Calculated properties

* V₂CaKCs₆SbO₈ in P6₃/mmc: DFT (r2SCAN) volume 29.2 Å³/atom
* Mg₄Be₆O₂₅P₆ in P23: DFT (r2SCAN) shear modulus 45 GPa, Young's modulus 115 GPa
* Ca2HfZrO6 in P21/c, (001) surface, against: GaAs: band alignment (HSE06, as a correction to r2SCAN) (remark: from the mean of two faces 1.4 eV apart; about 1.2 eV less on a face of like energy) barrier for electrons from GaAs by HSE06 3.48 eV
* Al₂Ga₂GeSb₂Te in P222: r2SCAN+rVV10 theoretical least direct gap 1.01 eV
* Ni30OsSi9 in C2/m: DFT (r2SCAN) formation energy -0.35 eV/atom
* UEuS₂ in P4/nmm: DFT (r2SCAN) density 7.96 g/cm³, energy above competing phases 42 meV/atom, cohesive energy 5.45 eV/atom, states at Fermi level 0.32 per eV per atom
* W₃TeS₅ in Pm: r2SCAN+rVV10 energy of the cheapest swap of two unlike atoms 9.17 eV
* AlLiC (1 1 0) surface in F4̄3m: DFT (r2SCAN) ionization energy 3.68 eV